With anisotropic Eliashberg theory in r2SCAN, we obtain for C54 TiSi₂ an anisotropic Eliashberg T_c (r2SCAN) of 0.0 K.